Computed values

crystal & system & functional & remark & result \\
\hline
bare Si(100) p(2x2) slab with tilted dimers & one impact of a neutral 25 eV Br atom, impacting along the normal, in-plane distances 1.79 Å from the uppermost Si and 0.84 Å from an Si 1.4 Å below the top, at 0 K & RPBE on r2SCAN geometries & not checked against measurements; a longer run might end differently; one trajectory, not a mean & ΔE_final of the relaxed Br-holding slab and everything that left it, at rest, relative to the untouched slab plus free Br -1.10 eV \\
chlorinated monoclinic HfO2(-111), with 2.3 terminal Cl and 6.9 bridging Cl per nm² & one impact of a neutral 25 eV Ar atom, incident along the normal, aimed at a point 0.1 Å from the middle of the widest gap between the top atoms, on a line that passes 0.14 Å from O 0.6 Å below the top and 1.89 Å from Hf 0.1 Å below the top, slab at 0 K & r2SCAN+rVV10 on r2SCAN geometries & not checked against measurements; one trajectory, not a mean & E(relaxed slab) + E(departed species at rest) − E(initial slab) − E(free projectile) 2.32 eV \\